At the LDA level, Cd6SeSTe4 (space group P3, trigonal) (+2.4% [1-100] uniaxial strain) (remark: doubtful: the gap is so narrow that the bands may be inverted) shows an electron band mass of 0.05 m0.